compound	case	theory	remark	induced OOP polarization at 1 MV/cm (dielectrically softer sense) [μC/cm²]	energy-storage density W at 1 MV/cm normal to the film in the softer sense [J/cm³]
rutile-phase TiO$_2$ containing 2 Al in place of Ti and 1 vacant O site per 16 formula units	lowest arrangement found, (101) film strained 50% of the way to the lattice of IrO2, space group Cm, the ideal rutile cell's axes, single domain at 0 K and fixed strain	LDA	the same calculation in r2SCAN+rVV10 missed its lab check; the rutile cell can't hold a distortion that may lower it; functionals give different space groups; for one orientation of the dopants; the cell is polar, so this may be a frozen ferroelectric's response; r2SCAN+rVV10 missed a lab check of how strain shifts anatase's soft mode; undoped rutile TiO2 comes out much too soft	15.30	6.21
perovskite SrTiO$_3$ with 1 Ti replaced by Zr in a supercell of 4 formula units	(110) film at +2% biaxial strain, space group P1, pseudocubic axes a ≤ b, single domain at 0 K and fixed strain	PBEsol	the same calculation in r2SCAN+rVV10 missed its lab check; for one orientation of the dopants; seems to include a switch that may be irreversible; the cell is polar, so this may be a frozen ferroelectric's response; r2SCAN+rVV10 missed a lab check of how strain shifts anatase's soft mode; omits the quantum motion that keeps real SrTiO3 non-polar	20.33	7.88
rutile TiO2 with 1 Al for Ti and 1 interstitial H in 8 formula units	lowest arrangement found, (001) film at 0% biaxial strain, space group P1, the ideal rutile cell's axes a ≤ b, single domain at 0 K and fixed strain	r²SCAN+rVV10 with PBEsol's Born charges and ε∞	this method missed its lab check; r2SCAN+rVV10 missed a lab check of how strain shifts anatase's soft mode; undoped rutile TiO2 comes out much too soft	10.56	5.13
rutile TiO2 with 2 Ga for Ti and 1 O vacancy in 8 formula units	lowest arrangement found, (001) film at -2% biaxial strain, space group Cm, the ideal rutile cell's axes a ≤ b, single domain at 0 K and fixed strain	LDA	the same calculation in r2SCAN+rVV10 missed its lab check; functionals disagree on whether it's polar; r2SCAN+rVV10 missed a lab check of how strain shifts anatase's soft mode; undoped rutile TiO2 comes out much too soft	4.57	2.29
perovskite SrTiO$_3$ with 1 Ti replaced by Hf in a supercell of 4 formula units	(001) film at -2% biaxial strain, space group P4, pseudocubic axes a ≤ b, single domain at 0 K and fixed strain	PBEsol	the same calculation in r2SCAN+rVV10 missed its lab check; for one orientation of the dopants; the cell is polar, so this may be a frozen ferroelectric's response; r2SCAN+rVV10 missed a lab check of how strain shifts anatase's soft mode; omits the quantum motion that keeps real SrTiO3 non-polar	3.71	1.87
rs-MgO (16-f.u. supercell, 1 Mg replaced with Be)	(001) film at 0% biaxial strain, space group R3m, pseudocubic axes a ≤ b, single domain at 0 K and fixed strain	LDA	not checked against measurements; r2SCAN+rVV10 missed a lab check of how strain shifts anatase's soft mode; r2SCAN+rVV10 misses the rise in permittivity seen in real (Be,Mg)O films	0.80	0.40
perovskite SrTiO3	(110) film at -0.5% biaxial strain, space group Cm, pseudocubic axes a ≤ b, single domain at 0 K and fixed strain	r²SCAN+rVV10 with PBEsol's Born charges and ε∞	this method missed its lab check; functionals disagree on whether it's polar; seems to include a switch that may be irreversible; the cell is polar, so this may be a frozen ferroelectric's response; its symmetry isn't settled; r2SCAN+rVV10 missed a lab check of how strain shifts anatase's soft mode; omits the quantum motion that keeps real SrTiO3 non-polar	30.42	5.60
rutile TiO2 with 1 Mg for Ti and 1 O vacancy in 8 formula units	lowest arrangement found, (110) film clamped to the lattice of IrO2, space group Cm, the ideal rutile cell's axes a ≤ b, single domain at 0 K and fixed strain	PBEsol	the same calculation in r2SCAN+rVV10 missed its lab check; functionals disagree on whether it's polar; for one orientation of the dopants; the cell is polar, so this may be a frozen ferroelectric's response; its symmetry isn't settled; r2SCAN+rVV10 missed a lab check of how strain shifts anatase's soft mode; undoped rutile TiO2 comes out much too soft	6.65	3.35
perovskite-phase SrTiO$_3$ with La occupying 1 of the Sr sites and Al occupying 1 of the Ti sites in 4 formula units	lowest arrangement found, (111) film at +2% biaxial strain, space group P1, pseudocubic axes a ≤ b ≤ c, single domain at 0 K and fixed strain	PBEsol	the same calculation in r2SCAN+rVV10 missed its lab check; functionals disagree on how polar it is; for one orientation of the dopants; seems to include a switch that may be irreversible; the cell is polar, so this may be a frozen ferroelectric's response; r2SCAN+rVV10 missed a lab check of how strain shifts anatase's soft mode; omits the quantum motion that keeps real SrTiO3 non-polar	16.99	7.93
perovskite phase of BaTiO$_3$	(110) film at -2% biaxial strain, space group Amm2, pseudocubic axes a ≤ b, single domain at 0 K and fixed strain	r²SCAN+rVV10 with PBEsol's Born charges and ε∞	this method missed its lab check; the cell is polar, so this may be a frozen ferroelectric's response; r2SCAN+rVV10 missed a lab check of how strain shifts anatase's soft mode	3.18	1.62
rutile TiO2 with 2 Al for Ti and 1 O vacancy in 8 formula units	lowest arrangement found, (100) film at 0% biaxial strain, space group Cm, the ideal rutile cell's axes, single domain at 0 K and fixed strain	LDA	the same calculation in r2SCAN+rVV10 missed its lab check; r2SCAN+rVV10 missed a lab check of how strain shifts anatase's soft mode; undoped rutile TiO2 comes out much too soft	2.80	1.42
rutile cell of 8 TiO$_2$ formula units in which hafnium replaces 1 of the titanium atoms	(101) film clamped to the lattice of SnO2, space group P1, the ideal rutile cell's axes, single domain at 0 K and fixed strain	r²SCAN+rVV10 with PBEsol's Born charges and ε∞	this method missed its lab check; for one orientation of the dopants; the cell is polar, so this may be a frozen ferroelectric's response; r2SCAN+rVV10 missed a lab check of how strain shifts anatase's soft mode; undoped rutile TiO2 comes out much too soft	12.49	6.14
rutile cell of 8 TiO$_2$ formula units in which silicon replaces 1 of the titanium atoms	(101) film clamped to the lattice of MoO2, space group P1, the ideal rutile cell's axes, single domain at 0 K and fixed strain	LDA	the same calculation in r2SCAN+rVV10 missed its lab check; the cell is polar, so this may be a frozen ferroelectric's response; r2SCAN+rVV10 missed a lab check of how strain shifts anatase's soft mode; undoped rutile TiO2 comes out much too soft	5.42	2.72
rutile TiO2 with 1 Al for Ti and 1 F for O in 8 formula units	lowest arrangement found, (110) film clamped to the lattice of RuO2, space group Cm, the ideal rutile cell's axes a ≤ b, single domain at 0 K and fixed strain	r²SCAN+rVV10 with PBEsol's Born charges and ε∞	this method missed its lab check; seems to include a switch that may be irreversible; the cell is polar, so this may be a frozen ferroelectric's response; r2SCAN+rVV10 missed a lab check of how strain shifts anatase's soft mode; undoped rutile TiO2 comes out much too soft	17.05	7.75
perovskite SrTiO$_3$ with 4 Sr replaced by Ba in a supercell of 8 formula units	one quasi-random cell, (001) film at -2% biaxial strain, space group P42mc, pseudocubic axes a ≤ b, single domain at 0 K and fixed strain	PBEsol	the same calculation in r2SCAN+rVV10 missed its lab check; for one orientation of the dopants; the cell is polar, so this may be a frozen ferroelectric's response; r2SCAN+rVV10 missed a lab check of how strain shifts anatase's soft mode; omits the quantum motion that keeps real SrTiO3 non-polar	2.66	1.35
rutile-phase TiO$_2$ containing 1 Mg in place of Ti and 1 vacant O site per 8 formula units	lowest arrangement found, (101) film clamped to the lattice of MoO2, space group P1, the ideal rutile cell's axes, single domain at 0 K and fixed strain	PBEsol	the same calculation in r2SCAN+rVV10 missed its lab check; for one orientation of the dopants; the cell is polar, so this may be a frozen ferroelectric's response; r2SCAN+rVV10 missed a lab check of how strain shifts anatase's soft mode; undoped rutile TiO2 comes out much too soft	12.21	6.39